First-principles data

## an extra O atom in amorphous Ti60Ni40, mean over cells, most stable site half filled in equilibrium with ideal triplet O2 gas
r2SCAN results
remark: not checked against measurements; a learned potential made the glass
log10 of the gas pressure in bar (25 °C): -188.9
log10 of the gas pressure in bar (100 °C): -149.0
log10 of the gas pressure in bar (400 °C): -78.5

## excess oxygen atom in a-Zr₄₁Si₁₁N₄₈, mean over cells, equilibrium with ideal triplet O₂ gas at half occupancy of the most stable site
r2SCAN results
remark: not checked against measurements; a most stable site has a host atom moved to another place, and a lower one may have been missed; the glass itself settled at a site, which makes this unsure; a site's energy may be too low, if the glass itself settled; a learned potential made the glass
log10 of the gas pressure in bar (25 °C): -167.2
log10 of the gas pressure in bar (100 °C): -131.7
log10 of the gas pressure in bar (400 °C): -68.8

## an extra H atom in amorphous Ti47N33O20, mean over cells, most stable site half filled in equilibrium with ideal H2 gas
r2SCAN results
remark: not checked against measurements; a learned potential made the glass
log10 of the gas pressure in bar (25 °C): -10.6
log10 of the gas pressure in bar (100 °C): -7.1
log10 of the gas pressure in bar (400 °C): -0.8

## excess hydrogen atom in a-W₂C, mean across supercells, equilibrium occupancy θ = 0.5 at the most stable site, ideal H₂ gas
RPBE on rescaled r²SCAN geometries results
remark: not checked against measurements; a learned potential made the glass
log10 of the gas pressure in bar (25 °C): 10.1
log10 of the gas pressure in bar (100 °C): 9.5
log10 of the gas pressure in bar (400 °C): 8.4

## excess sulfur atom in a-TaN, mean over cells, equilibrium with ideal triplet S₂ gas at half occupancy of the most stable site
r2SCAN results
remark: not checked against measurements; the glass itself settled at a site, which makes this unsure; a most stable site has a host atom moved to another place, and a lower one may have been missed; a cell of the glass isn't fully settled; a learned potential made the glass
log10 of the gas pressure in bar (25 °C): -49.7
log10 of the gas pressure in bar (100 °C): -37.7
log10 of the gas pressure in bar (400 °C): -16.5